Crystal	Symmetry	System	Functional	Remark	E_vac − E_VBM [eV]
AuAlSe2	Pmn21	isolated sheet, 1-layer slab	PBE+D3	doubtful	5.24
(11-20)-oriented ordered Sc0.5Al0.5N surface	R-3m	9.2 Å thick layer	PBE	-	3.78